Simulation summary

With r²SCAN, we obtain for complex of one oxygen vacancy and 2 hydrogen atoms near the a-HfO$_{2}$/a-In$_{2}$O$_{3}$ interface (depth in a-In$_{2}$O$_{3}$ = 2.4 Å, relative to interface 1) (remark: one site in one model; a lower structure may be missing; the passivant doesn't stay bonded at the defect; a nearby site is lower; a lower state of another sort isn't counted; not checked against measurements) an E$_{B}$ (bound if positive) relative to 2 separate interstitial H atoms at 4.9 Å in a-In$_{2}$O$_{3}$, for E$_{F}$ = E$_{VBM}$(a-In$_{2}$O$_{3}$) of -2.12 eV, a binding energy (positive if bound) relative to 2 separate atoms of interstitial H 4.9 Å into the amorphous In$_{2}$O$_{3}$, Fermi level at mid-gap of amorphous In$_{2}$O$_{3}$ of -2.12 eV and a BE (positive if bound) vs. 2 separate interstitial H 4.9 Å into a-In$_{2}$O$_{3}$, E$_{F}$ set at the a-In$_{2}$O$_{3}$ CBM of -2.12 eV.